Computed values

Q: What does DD-r²SCAN give for Al on Zr's site in monoclinic ZrO2 (P21/c) (net spin 1 μB at charge 0 and 0 μB at charge -1) (remark: the same atoms are lower as another defect)?
A: The offset ΔQ of the potential energy curve minima for charge states 0 and -1 is 2.84 amu^½ Å and the maximum displacement of any atom between the q = 0 and q = -1 geometries is 0.25 Å.

Task: estimate the ωB97M-V//r²SCAN+rVV10 result for the reaction [C4H9O3P]H* + Ru(EtCp)(dmpd) → [C4H9O3P]Ru(EtCp)* + Hdmpd (Ru(EtCp)(dmpd) = (2,4-dimethylpentadienyl)(ethylcyclopentadienyl)ruthenium) at a full inhibitor layer of butylphosphonic acid (bound by BuPO3H2 + OH* → PC4H10O3* + H2O; 3.4 per nm²), less one molecule per cell, on a-SiO2 with a surface OH coverage of 4.1 per nm² (supercell area of 1.45 nm²) (remark: not checked against measurements; one patch of a glass that a learned potential made; the slab has a lower form).
Answer: final-state energy with products adsorbed, relative to reactants at infinite separation -1.21 eV and overall reaction energy, separated reactants to separated products 0.55 eV

Q: What does r²SCAN give for an O atom (neighbours Ga at 1.80 Å (which has 3 O), Zn at 1.97 Å (4 O), Zn at 2.00 Å (4 O); 2.63 Å from the defect) at an O vacancy (charge +1; the missing O was bonded to 2 Ga and 1 Zn; nearest metals Ga at 1.8 Å, Ga at 1.8 Å, Zn at 2.2 Å, Ga at 3.2 Å and In at 3.4 Å) in low-density non-crystalline InGaZnO4 (mass density 5.24 g/cm³) (remark: a learned potential made the glass; this form is never the stable one in HSE06)?
A: The spin-up minus spin-down s-electron count in the atomic PAW sphere is 0.005 electrons and the atomic p spin population (PAW sphere) is 0.056 electrons.

Q: What does r²SCAN give for an extra F atom in amorphous Ta36Si14N50 (in one cell, at the most stable site, with nearby atoms Ta 2.05, Ta 2.19, N 2.42 Å away) (remark: a learned potential made the glass)?
A: The Bader charge QB of fluorine is -0.77 e, the approximate partial volume of F is 2.7 Å3 and the maximum host-atom displacement (N atom) is 0.25 Å.

Task: estimate the ωB97M-V//ωB97X-D3(BJ) result for the gas-phase dissociative electron attachment e⁻ + MoO(NMe2)2 → MoO(NMe2) + NMe2⁻ (remark: not checked against measurements).
Answer: thermochemical onset at 0 K 2.82 eV

Task: estimate the ωB97M-V without VV10//ωB97X-D3(BJ) result for gaseous CoF(NH2) (name: amidofluorocobalt).
Answer: permanent dipole moment 3.00 D

Q: What does PBEsol on r²SCAN+rVV10 geometries give for a polar o-phase (Pca21) Hf0.5Zr0.5O2 (001) film with 6 layers of metal ions and vacuum on both sides ([001] polar axis, layer-by-layer Hf/Zr ordering, H2O adsorption on both faces (4 per face per 26 Å²), faces assigned by as-cut polarity) (remark: the same calculation in r2SCAN+rVV10 missed its lab check; the film left that phase as it relaxed, and what it became depends on the search; rough, as the bare film leaves this phase)?
A: The mean H2O uptake energy per molecule, relative to the adsorbate-free film (negative if downhill) is -1.090 eV.

Task: estimate the HSE06-D3(BJ)//r²SCAN+rVV10 result for the etch step *Zn + *OH + HBr(g) → *Zn-Br + H2O(g) (HBr turning OH into H2O) on hydroxylated wurtzite ZnO(0001), with 5.6 bridging OH per nm² (1.08 nm² cell) (remark: the polar slab has an unscreened field).
Answer: computed electronic gap of the starting thin slab model, counting surface states 2.83 eV, highest occupied level of the slab relative to the vacuum level before reaction -5.01 eV, LUMO level of the slab before the etch step (E_vac = 0) -2.18 eV, computed electronic band gap of the thin slab model at the end of the step, including surface states, with any evolved gas removed 2.90 eV, slab HOMO energy vs. vacuum after reaction, with any gas-phase product removed -6.04 eV and E_LUMO of the reacted slab (E_vac = 0, any gas product removed) -3.14 eV

Task: estimate the ωB97M-V//ωB97X-D3(BJ) result for gas-phase ZrH2Cl fragmenting into ZrHCl and atomic hydrogen (remark: not checked against measurements; a structure keeps a stray imaginary mode).
Answer: energy required to break the bond at T = 0 K 3.14 eV

Q: What does r²SCAN+rVV10 give for a free-standing (01-12) film of 8 cation layers cut from α (corundum, R-3c) Al2O3 (indexed on a 4.8 × 4.8 × 13.0 Å cell, bare) (remark: this method missed its lab check)?
A: The deviation of the cation interplanar spacing d_1,2 from its bulk value (planes indexed from the surface, averaged over the two film surfaces) is -9.7 %, the deviation of the cation interplanar spacing d_2,3 from its bulk value (planes indexed from the surface, averaged over the two film surfaces) is 2.8 %, the deviation of the cation interplanar spacing d_3,4 from its bulk value (planes indexed from the surface, averaged over the two film surfaces) is -1.0 % and the deviation of the cation interplanar spacing d_4,5 from its bulk value (planes indexed from the surface, averaged over the two film surfaces) is 0.1 %.

Task: estimate the LDA result for a 4-layer stack of GaS in AbbA BccB CaaC AbbA stacking (stacking listed bottom to top, anions in uppercase) (remark: not checked against measurements; the LDA lacks long-range dispersion).
Answer: areal binding energy per interlayer interface 8.46 meV/Å²

Task: estimate the LAK on r²SCAN geometries result for a Ga atom (bonded to 4 O; 3.76 Å from the defect) at an O vacancy holding two H (charge 0; as two H on metals; the missing O was bonded to 3 In; nearest metals In at 2.1 Å, In at 2.1 Å, In at 2.1 Å, Ga at 3.2 Å and Zn at 3.7 Å) in a-In–Ga–Zn–O with cation ratio In:Ga:Zn = 1:2:1 (remark: such values missed their lab check; a learned potential made the glass; the sign means little, as η is near 1).
Answer: ⁷¹Ga C_Q 14.1 MHz